Computed values

PBEsol on r2SCAN geometries gives Sb on Ru's site at the coherent twin boundary on (10-11) in Ru (P6<sub>3</sub>/mmc, no. 194) (remark: not checked against measurements) a segregation energy (on the tighter site in the fault plane, negative if bound) of -0.333 eV.
rev-vdW-DF2 gives WI2 adsorbed on W(110) (remark: this method missed its lab check; a bond is so stretched that an adsorbate may be little more than its pieces; some starts fell apart, so it may be short-lived) a formation energy (against W(s), HI(g) and H2(g)) of -3.44 eV.
ωB97M(2)//PBE0-D3(BJ) predicts that the gas-phase reaction IrCl3 → IrCl2 + Cl (remark: not checked against measurements; spin-orbit coupling is treated only roughly) has a bond dissociation enthalpy at 298 K of 246.0 kJ/mol.
DFT (r2SCAN) predicts that Sc-doped polar orthorhombic ZrO<sub>2</sub> (Pca2₁) with Sc on 6.25% of cation sites and charge-compensating vacancies on 1.56% of O sites ((001) film, +1% biaxial strain, Zr<sub>30</sub>Sc<sub>2</sub>O<sub>63</sub> SQS cell, homogeneous polarization switching via Pbcm with O crossing the cation planes) (remark: the same calculation in r2SCAN+rVV10 missed its lab check; real films switch at far lower fields) has an intrinsic coercive field from the path's steepest slope (forward) of 15.6 MV/cm and an intrinsic coercive field from the path's steepest slope (backward) of 15.3 MV/cm.
r2SCAN+rVV10 gives the reaction O-H* + SiH(NMe2)3 → O-SiH(NMe2)2* + HNMe2 (first ligand exchange) on OH-covered a-SiO<sub>2</sub> with 4.1 OH nm⁻² (surface cell area 1.45 nm²) (remark: not checked against measurements; one patch of a glass that a learned potential made) an adsorption energy before reaction (negative if bound) of -1.26 eV, a reaction energy (from the separated reactants to the separated products) of -0.98 eV, a reaction energy (from the separated reactants to the separated products, at the best site found) of -1.40 eV, a reaction energy (from the separated reactants to the adsorbed products, before desorption) of -1.23 eV and a desorption energy of the gaseous product of 0.25 eV.
DFT-PBEsol gives hafnium substituting for nickel (Hf<sub>Ni</sub>) in CsCl-type NiAl (remark: not checked against measurements) an isotropic principal value of the elastic dipole (positive if it expands the crystal) of 16.8 eV.
optB88-vdW//r2SCAN+rVV10 gives H2O adsorbed on a full inhibitor layer of aniline (bound by aniline → C6H6N* + ½ H2; 2.0 per nm²) on bare Co(0001) slab (1.47 nm² surface unit cell) (remark: r2SCAN+rVV10 missed its lab check on layers' densities and losses; includes a rearrangement of the surface) a molecular adsorption energy (negative if bound) of -0.49 eV.
hybrid DFT (HSE06) gives Zn on Ga's site next to a vacancy of Ga in wurtzite GaN (P63mc) (in the lowest form on its migration path) (remark: the pair may not be bound; a rival form or path lies close; not checked against measurements) a relaxation volume (charge -4, Fermi level at the valence band top) of 8.7 Å³ and a relaxation volume (charge -4, Fermi level at the conduction band bottom) of -15.7 Å³.
r2SCAN+rVV10 gives the reaction Si-N + H2O → Si-OH + H-N of one molecule with one Si-N bond in a-SiN:H with 20 at.% H (Si<sub>44</sub>N<sub>62</sub>H<sub>26</sub> model) (at one 1.79 Å bond picked for a low transition state and for a low product, with the attacked Si bonded to 1 H and 3 N, and the leaving N to 1 H and 2 Si at angles of 109° and 136° to the bond, at the transition state) (remark: the glass is a bond-switching model) a Bader charge of the attacked Si of 3.04 e, a Bader charge of the leaving N of -1.86 e, a Bader charge of the molecule's O of -1.40 e and a Bader charge of the transferred H of 0.64 e.
r2SCAN + T-matrix and Boltzmann transport predicts that Na on Ga's site in beta-Ga2O3 (C2/m) (octahedral Ga site, charge -2, no free-carrier scattering, 1e20 defects/cm³, averaged over directions) (remark: this method missed its lab check on dopants that give free carriers; the defect's scattering is probably a little low; probably a little high, from the phonon mesh) has a reduction of the lattice thermal conductivity at 300 K of 12 % and an added thermal resistivity at 300 K of 7.3 m K/kW.
ωB97M(2)//PBE0-D3(BJ) gives the gas-phase reaction CH3CH2CH2N(CH3)CH3 → CH3CH2CH2 + N(CH3)2 (remark: not checked against measurements) a reaction enthalpy at 298 K of 334.4 kJ/mol.
DD-r2SCAN predicts that the selenium–vacancy complex (Se<sub>Si</sub>–V<sub>Si</sub>) in diamond cubic Si (Fd-3m, no. 227) (M<sub>tot</sub> = 2 μ_B at q = 0, M<sub>tot</sub> = 1 μ_B at q = -1) (remark: the spin is unsure; such values missed their lab check) has an emission width at 0 K (hole capture at charge -1) of 0.14 eV.
harmonic transition-state theory on r2SCAN+rVV10//rev-vdW-DF2 gives the reaction HCOOH* + F* → HCOO* + HF* on Mo(110) precovered with 10.7 F per nm² (1.12 nm² cell) (remark: the same calculation in rev-vdW-DF2 missed its lab check on clean surfaces' barriers; an adsorbed state may be short-lived; the layer rearranges into a higher form than its reference, and a lower one may exist; the layer has a lower arrangement that the search missed) a log10 of the backward rate constant in s⁻¹ (300 °C, per site at unit coverages) of 9.9.
DFT (r2SCAN) gives an ordered alloy with Y on 1 of 6 Al sites in aluminum nitride AlN (P6<sub>3</sub>mc, no. 186) (wurtzite, charge-neutral Al<sub>5</sub>YN<sub>6</sub> supercell, space group P31m, uniaxial tension along [0001], other stress components relaxed) a transverse strain (along [2-1-10], at 14.3% tensile strain) of -2.1 %, a transverse strain (along [2-1-10], at 15% tensile strain) of -2.2 %, a transverse strain (along [2-1-10], at 15.6% tensile strain) of -2.2 % and a transverse strain (along [2-1-10], at 16.2% tensile strain) of -2.2 %.
DFT (r2SCAN) gives Sb replacing Si at the coincidence heterointerface of the tetragonal polymorph of WSi<sub>2</sub>, (110) face, and the Ti-terminated (111) face of TiN (solute replacing the most compressed Si atom, one per 0.71 nm², 4:9 surface-cell coincidence, 0.2° rotation, strain on TiN 1.2% and 0.4%) (remark: not checked against measurements; an idealized interface, with no sites tried inside the TiN) a segregation energy from a substitutional site in bulk WSi2 (negative if bound) of -0.07 eV.
HSE06 on r2SCAN+rVV10 geometries predicts that cubic zinc-blende Ga<sub>0.75</sub>Sc<sub>0.25</sub>N with 2.08% of the cations substituted by In (zero stress, one Ga<sub>35</sub>Sc<sub>12</sub>InN<sub>48</sub> special quasirandom structure (SQS)) (remark: not checked against measurements) has a highest filled level relative to the wurtzite phase's (aligned at the anions) of -0.15 eV and a lowest empty level relative to the wurtzite phase's (aligned at the anions) of -0.17 eV.
DD-PBE0 predicts that F at an interstitial site in amorphous In-Ga-Zn oxide (In:Ga:Zn = 1:4:1 at. ratio) (fluoride site at q = -1, bond lengths F–Zn 2.06 and 2.14 Å, F–In 2.20 Å, E<sub>F</sub> at the CBM, relative to ½F<sub>2</sub>) (remark: a learned potential made the glass; not checked against measurements; one site in one model) has a formation energy (charge -1) of -3.80 eV.
DFT (r2SCAN) predicts that an O vacancy near the interface of amorphous HfO2 on amorphous InGaZn4O7 (3.7 Å into the amorphous HfO2 from interface 1, at a site bonded to 3 Hf) (remark: one site in one model; shallow levels aren't counted; the defect moves or rebonds away from this site; a lower structure may be missing) has a stable charge across the gap of amorphous InGaZn4O7 of 2 e.
ωB97M-V/C-PCM//B3LYP-D4 predicts that Ge-Si bond oxidation in an aqueous medium with H<sub>2</sub>O<sub>2</sub> as the oxidizing agent (SiGe represented by a GeH<sub>2</sub>(SiH<sub>3</sub>)-SiH<sub>3</sub> cluster) (3 extra explicit H2O, [etchant] = 1 M, one-step oxidation, not the lowest path found) (remark: this method missed its lab check; ωB97M-V's barriers for Ge and SiGe are far above those from measured etch rates) has a Gibbs energy barrier at 25 °C (largest rise from the reactants or any minimum reached first) of 148.3 kJ/mol.
dielectric-dependent range-separated hybrid r2SCAN gives substitutional Cr–S vacancy complex, with Cr at the W site, in freestanding monolayer 2H-WS<sub>2</sub> (remark: such values missed their lab check) a transition level above valence band (+1/0) of 0.30 eV, a transition level below conduction band (+1/0) of 2.63 eV, a transition level relative to the vacuum level (+1/0) of -6.13 eV, a transition level above valence band (0/-1) of 1.43 eV, a transition level below conduction band (0/-1) of 1.50 eV and a transition level relative to the vacuum level (0/-1) of -5.00 eV.
ωB97M(2)//PBE0-D3(BJ) gives the gas-phase reaction BiH2(NH2) → BiH2 + NH2 (remark: not checked against measurements) a bond dissociation enthalpy at 298 K of 219.2 kJ/mol.
ωB97M(2)//PBE0-D3(BJ) predicts that the gas-phase reaction PbCl3 → PbCl2 + Cl has a bond dissociation enthalpy at 298 K of 97.7 kJ/mol.
HSE06 ΔSCF predicts that a Si atom (bonded to 4 O at 1.59 to 1.77 Å; 1.8 Å from the defect's centre; 4.2 Å into the amorphous Si4O5N2 from the interface) at an N vacancy (charge +1; 3.0 Å into the amorphous Si4O5N2 from the interface) in a stack of Si4O5N2 on Si(001) (remark: atoms' shifts narrowly missed their lab check; one small model of the interface; atoms move off their sites; the frozen core made Si's shifts 12% too large in test molecules; includes this model's interface dipole) has a core-level Si 2p binding-energy shift (relative to the mean line inside the Si without the defect) of 5.09 eV.
PBE0-D3(BJ)//ωB97X-D3(BJ) gives the gas-phase dissociative electron attachment e⁻ + ZnCl(NEtMe) → Zn(NEtMe) + Cl⁻ (remark: not checked against measurements) a thermochemical threshold energy at 0 K of 1.05 eV.
r2SCAN on r2SCAN+rVV10 geometries predicts that a C atom (bonded to 3 H and N) of intact adsorbed MeNH2 on bare CoSi2(111), ending in a Si-Co-Si trilayer (coverage 0.91 per nm²) has a Bader charge of C (ground state) of 0.23 e, a Bader charge of C (with the core hole, counting its charge) of -0.82 e and an adsorbate's gain of Bader electrons with the core hole (which overstates the charge transfer) of 0.37.
RPBE on r2SCAN geometries gives the I3 (T2) stacking fault on (0001) in Y (P6<sub>3</sub>/mmc, no. 194) (remark: not checked against measurements) a fault energy of 96.0 mJ/m².
rev-vdW-DF2 gives the reaction Al(CH3CH(CH2)CH3)2(Cp)* → Al(CH3CH(CH2)CH3)2* + (Cp)* on Al-terminated RuAl(100) (remark: this method missed its lab check; no saddle, and the path may rise further) an energy of the proposed path's top above the adsorbed reactant of 0.11 eV and an energy of the proposed path's top relative to the gas-phase reactant of -1.73 eV.
RPBE predicts that Cu at a Si site of the [001] Σ5 (310) symmetric tilt grain boundary in C1 (CaF2-type) NiSi<sub>2</sub> (areal solute density 1/0.92 nm⁻²) (remark: not checked against measurements; the fracture surfaces are metastable; the cut leaves faces that lie above the crystal's plain ones) has a Rice-Wang change in the work of separation per solute atom (negative if embrittling) (solute left where the cleavage finds it) of 0.87 eV.
hybrid DFT (HSE06) predicts that antimony substituting for cadmium (Sb<sub>Cd</sub>) in wurtzite CdSe (P6<sub>3</sub>mc, no. 186) (remark: spin-orbit coupling matters here, and is left out; a charge may not be stable) has a transition level above valence band (+2/+1) of 0.25 eV and a transition level below conduction band (+2/+1) of 1.33 eV.
DFT (r2SCAN) gives As on O's site in monoclinic HfO2 (P21/c) (charge -1, on the O site with 3 Hf at 2.04 to 2.14 Å, atom: Hf with 6 O at 2.05 to 2.35 Å and 1 As at 2.44 Å, 2.4 Å from the defect) a Bader charge of Hf (ground state) of 2.43 e and a change in the Bader charge of Hf (from the perfect crystal) of -0.22 e.
DFT (r2SCAN) gives Ti on Si's site in 4H-SiC (P63mc) (on the quasi-cubic site of Si, net spin 0 μB at charge 0 and 1 μB at charge -1) (remark: one charge would lose its carrier to a band) a mass-weighted displacement ΔQ between the charge states (0/-1) of 0.92 amu^½ Å and a largest displacement of an atom between the charge states (0/-1) of 0.10 Å.
DD-PBE0 predicts that the peroxide state of self-trapped holes (charge +2) in amorphous In-Ga oxide with cation ratio In:Ga = 3:1 (within a few Å of a VBM O site, initial bond lengths: O–Ga 1.90 Å, O–In 2.13 and 2.18 Å) (remark: a learned potential made the glass; not checked against measurements, and a related check on crystals missed; one site in one model; includes a lasting rearrangement of the glass) has a transition level below conduction band (+2/0) of 1.44 eV and a transition level above valence band (+2/0) of 1.59 eV.